Simulation summary

r2SCAN+rVV10 predicts that the 8-formula-unit CaTiO3 perovskite supercell with 1 La substituted for Ca and 1 Ga for Ti (single quasi-random supercell, zero stress) (remark: not checked against measurements) has an energy relative to 0.875 perovskite CaTiO3 + 0.125 perovskite LaGaO3 of 16.3 meV per formula unit.